First-principles data

[r2SCAN on r2SCAN+rVV10 geometries] clean Si-Co-Si trilayer-terminated CoSi₂(111), surface Co atom (bonded to 7 Si, and to Ti of the adsorbate; 0.5 Å below the adsorbate-free surface's top heavy atom) beside intact adsorbed TiBr4, surface coverage 0.91 nm⁻² (remark: partly dissociated, with a bond stretched by over 18%; at best metastable, as a reacted form is lower): ground-state Bader charge of Co = -1.22 e, Bader charge of Co with the core hole (hole charge included) = -0.92 e
[r2SCAN] amorphous indium gallium zinc oxide with an atomic ratio of In:Ga:Zn = 10:1:1, In atom (bonded to 6 O; 3.49 Å from the defect) at an O vacancy holding two H (charge +2; as one H on metal and a hydroxyl; the missing O was bonded to 2 In and 1 Ga; nearest metals Ga at 1.8 Å, In at 2.0 Å, In at 2.3 Å, In at 3.2 Å and In at 3.5 Å) (remark: such values missed their lab check, which had only other elements; a learned potential made the glass; the sign means little, as η is near 1): ¹¹⁵In C_Q = -193 MHz, quadrupolar asymmetry parameter η_Q = 0.97
[r2SCAN] RuTi (Pm3̄m), Nb diffusing by the vacancy mechanism, substitutional on the Ti site, paired with V_Ti: net Bader charge of the Nb atom in the transition state = 1.16 e, μ(Nb) at the transition state = 0 μ_B, relaxation volume ΔV_rel at the transition state = 1.5 Å³, nearest niobium-ruthenium distance at the transition state = 2.41 Å
[r2SCAN molecular dynamics] Sb2Te3, recoiling Te atom, tetradymite structure, bonded to 3 Sb, 140-atom cell at 0 K, at r2SCAN+rVV10's lattice, kicked about 3° off the line of one of its bonds, away from that neighbour, 86° from pointing at a bonded neighbour, 122° from the c axis, on a line that passes 1.2 Å from the Te atom 3.7 Å ahead, one trajectory after a recoil of 11.9 eV: displacement of the primary knock-on atom from its lattice site at 7.85 fs = 0.33 Å, displacement of the primary knock-on atom from its lattice site at 10.52 fs = 0.44 Å, displacement of the primary knock-on atom from its lattice site at 15.9 fs = 0.67 Å, displacement of the primary knock-on atom from its lattice site at 24.13 fs = 1.00 Å, displacement of the primary knock-on atom from its lattice site at 35.54 fs = 1.45 Å, displacement of the primary knock-on atom from its lattice site at 51.55 fs = 2.00 Å
[r2SCAN+rVV10] (Sc, V):Hf₀.₅Zr₀.₅O₂, antipolar orthorhombic Pbca, Sc/(all cations) = 9.38%, V/(all cations) = 9.38%, fully relaxed Hf₁₃Zr₁₃Sc₃V₃O₆₄ supercell, one special quasi-random structure (remark: not checked against measurements): pseudocubic short-axis length = 4.967 Å, median of the three pseudocubic lattice parameters = 5.038 Å, longest edge of the pseudocubic cell = 5.203 Å
[r2SCAN] a-GaZnO (Ga:Zn = 5:1), Ga atom (bonded to 4 O; 3.26 Å from the defect) at interstitial H (charge -1; as H on metal; nearest metals Zn at 1.7 Å, Ga at 1.7 Å, Zn at 2.5 Å, Ga at 2.9 Å and Ga at 3.1 Å) (remark: not checked against measurements; a learned potential made the glass; usually not the lowest form at this charge; without the cell's charged background, about 0.2 eV higher per unit of positive charge; with the core hole its sign may differ): initial-state contribution to the Ga 1s binding energy shift from the average over Ga atoms in the defect-free film = 0.27 eV, initial-state contribution to the Ga 1s binding energy shift, referenced to the same atom with no defect present = 0.12 eV
[RPBE on rescaled r2SCAN geometries] TiB₂ (titanium diboride) (P6/mmm), V_B–F complex (remark: not checked against measurements): base-10 logarithm of the number of vacancies per host atom needed to bind half of the fluorine atoms at 100 °C = -45.8, base-10 logarithm of the number of vacancies per host atom needed to bind half of the fluorine atoms at 400 °C = -25.5, base-10 logarithm of the number of vacancies per host atom needed to bind half of the fluorine atoms at 800 °C = -16.1
[LDA] (Zn, Hf) co-doped layered hexagonal GaN with 8.33% Zn and 8.33% Hf on the cation sites, layers held flat, pinned to the wurtzite polymorph's (0001) surface mesh, biaxial in-plane strain of 0%, cation disorder from a single Ga₄₀Zn₄Hf₄N₄₈ SQS (remark: not checked against measurements): energy referenced to the wurtzite film = 450.3 meV per formula unit
[RPBE//rev-vdW-DF2] HCOO(ads) → HCO(ads) + O(ads) on the Rh(100) surface (remark: not checked against measurements): Δ_rE for separately adsorbed species = 0.38 eV
[r2SCAN on HSE06 geometries] α-aluminium oxide, Zn–H complex (Zn_Al–Hᵢ), charge +1, spin 1/2, about C1 symmetry, nucleus: O with 3 Al at 1.89 to 1.98 Å, with the most spin: ¹⁷O quadrupole coupling constant = -9.63 MHz, atomic spin population (Voronoi partitioning) = 0.609 electrons
[B3LYP-D4/C-PCM with no outer waters] Y(C₆H₄O₂)₂(H₂O)₄⁻ (aq), square antiprismatic, singlet, ligand bound by 4 phenolic O; ligand, in any protonation state: catecholate: shortest bond length from Y to the ligand's phenolic O = 2.262 Å, longest bond length from Y to the ligand's phenolic O = 2.331 Å, shortest Y–O(aqua) bond length = 2.469 Å, longest Y–OH2 bond length = 2.565 Å
[PBEsol on r2SCAN+rVV10 geometries] orthorhombic (Pca2_1) Hf₀.₅Zr₀.₅O₂(001) ferroelectric capacitor with Ti-terminated TiN(111) electrodes at zero bias, ordered-alloy film 8 cation planes thick, rock-salt TiN strained to match it, abrupt single-domain model, polarization from the cubic fluorite reference, top interface with Mo taking the metal sites of the electrode's first plane, P pointing away from the top interface (remark: not checked against measurements; the film became distorted at an interface): out-of-plane E-field in the film (negative if depolarizing) = -4.8 MV/cm
[PBEsol ΔSCF on r2SCAN+rVV10 geometries] bare Cu(100), N atom (in H3N2; bonded to 2 H and N, and to Cu of the surface) of the adsorbed product of the step N2H4 → NHNH2* + H* (N2H4 dissociates at a bond to H), coverage 0.99 per nm² (remark: not checked against measurements; the product may have lower forms): N 1s binding energy shift with respect to N bound to 2 H and another N in gaseous N₂H₄ (adsorbate-free surface's work function added) = -0.94 eV
[r2SCAN-D4/SMD//B3LYP-D4] the aqueous cleavage of the Ge-Se bond of GeH2(OH)-SeGeH3 (a cluster model of GeSe) by HBr, 3 further explicit waters, etchant at 1 mol/L, its parts already together, direct path with no adduct (remark: this method missed its lab check; the vibrations don't confirm a saddle): ΔG‡ relative to separated reactants (Ge-Br forming, Ge-Se breaking, 25 °C) = 66.8 kJ mol⁻¹
[HSE06 on r2SCAN geometries] amorphous indium gallium zinc oxide with an atomic ratio of In:Ga:Zn = 1:3:6, O atom (neighbours Ga at 1.88 Å (which has 5 O), Zn at 1.88 Å (4 O), Zn at 1.92 Å (4 O); 3.15 Å from the defect) at interstitial H (charge -1; as H on metal; nearest metals Zn at 1.6 Å, Zn at 1.9 Å, Zn at 2.7 Å, Ga at 2.9 Å and Zn at 3.3 Å) (remark: such values missed their lab check; a learned potential made the glass; usually not the lowest form at this charge; includes a lasting rearrangement of the glass): C_Q (e²qQ/h) of ¹⁷O = 5.95 MHz, quadrupolar asymmetry parameter η_Q = 0.11
[r2SCAN molecular dynamics] initially clean Al(110) with 6.7 Cl atoms added per nm², recoil ejection of Al from the surface, surface-normal outward recoil, E_r = 8.192 eV, Al with 7 Al-Al / 2 Al-Cl bonds to the surface, 2.08 Å below the topmost atom, lateral cell 0.90 nm², 0 K, one trajectory: potential energy change at 143.04 fs = 5.88 eV, potential energy change at 162.52 fs = 5.14 eV, potential energy change at 188.38 fs = 6.09 eV